Calculated properties

Compound & Space group & Functional & Calculated E$_g$ (direct) [eV] \\
\hline
InAlPAs & R3m & WC & 1.085 \\
SnSi$_3$O$_8$ & P2/m, no. 10 & PBEsol & 3.015 \\